Calculated properties

We ran HSE06 on r2SCAN geometries on an In atom (bonded to 6 O; 3.89 Å from the defect) at interstitial H (charge +1; as a hydroxyl; nearest metals Zn at 2.5 Å, Zn at 2.5 Å, In at 2.8 Å, In at 2.8 Å and Ga at 2.9 Å) in low-density amorphous InGaZnO4 (5.24 g/cm³) (remark: such values missed their lab check, which had only other elements; a learned potential made the glass; includes a lasting rearrangement of the glass) and found that its C_Q (e²qQ/h) of ¹¹⁵In is -227 MHz.
We ran LAK on r2SCAN geometries on an In atom (with a share of the trapped electrons; neighbours O at 2.18, 2.20, 2.25 and 2.29 Å; nearest metal In at 2.93 Å; 4.2 Å from the defect) at interstitial H (charge -1; as a hydroxyl; nearest metals In at 2.6 Å, In at 2.7 Å, In at 3.0 Å, In at 3.2 Å and In at 3.2 Å) in amorphous In2O3 (remark: such values missed their lab check, which had only other elements; a learned potential made the glass; it may ionize in a larger cell; metals trap two of the electrons, and in HSE06 such forms are almost never as stable as charge +1; includes a lasting rearrangement of the glass; the sign means little, as η is near 1) and found that its C_Q (e²qQ/h) of ¹¹⁵In is -152 MHz and its EFG tensor asymmetry is 0.90.
We ran HSE06 on r2SCAN geometries on an In atom (bonded to 6 O; 3.83 Å from the defect) at interstitial H (charge -1; as a hydroxyl; nearest metals In at 2.7 Å, In at 2.7 Å, In at 2.9 Å, In at 3.0 Å and Ga at 3.0 Å) in amorphous In-Ga-Zn-O (In:Ga:Zn = 3:1:1) (remark: such values missed their lab check, which had only other elements; a learned potential made the glass; metals trap two of the electrons, and in HSE06 such forms are almost never as stable as charge +1) and found that its C_Q (e²qQ/h) of ¹¹⁵In is -282 MHz.
When an In atom (bonded to 6 O; 3.68 Å from the defect) at an O vacancy (charge +2; the missing O was bonded to 2 In, 1 Ga and 1 Zn; nearest metals Zn at 2.2 Å, Ga at 2.4 Å, In at 2.4 Å, In at 2.6 Å and Zn at 3.5 Å) in amorphous In-Ga-Zn-O (In:Ga:Zn = 2:1:1) is calculated with r²SCAN (remark: such values missed their lab check, which had only other elements; a learned potential made the glass), the C_Q (e²qQ/h) of ¹¹⁵In is 175 MHz and the EFG tensor asymmetry is 0.76.
We ran HSE06 on r2SCAN geometries on an In atom (bonded to 6 O at 2.08 to 2.31 Å) in amorphous In-Ga-Zn-O (In:Ga:Zn = 1:3:6) (defect-free, quenched sample 2) (remark: such values missed their lab check, which had only other elements; a learned potential made the glass) and found that its C_Q (e²qQ/h) of ¹¹⁵In is 180 MHz.
When an In atom (bonded to 6 O at 2.16 to 2.37 Å) in amorphous indium-zinc oxide (2:1 In:Zn) (defect-free, quenched sample 1) is calculated with r2SCAN with semicore states (remark: such values missed their lab check, which had only other elements; a learned potential made the glass), the C_Q (e²qQ/h) of ¹¹⁵In is 196 MHz.
We ran r2SCAN with semicore states on an In atom (bonded to 5 O at 2.05 to 2.39 Å) in amorphous indium-gallium oxide (2:1 In:Ga) (defect-free, quenched sample 2) (remark: such values missed their lab check, which had only other elements; a learned potential made the glass; the sign means little, as η is near 1) and found that its C_Q (e²qQ/h) of ¹¹⁵In is -302 MHz.
We ran LAK on r2SCAN geometries on an In atom (bonded to 6 O; 2.78 Å from the defect) at an O vacancy holding two H (charge +2; as one H on metal and a hydroxyl; the missing O was bonded to 2 In and 2 Ga; nearest metals Ga at 2.0 Å, In at 2.2 Å, Ga at 2.2 Å, In at 2.7 Å and Ga at 3.4 Å) in amorphous indium-gallium oxide (3:1 In:Ga) (remark: such values missed their lab check, which had only other elements; a learned potential made the glass) and found that its C_Q (e²qQ/h) of ¹¹⁵In is 237 MHz.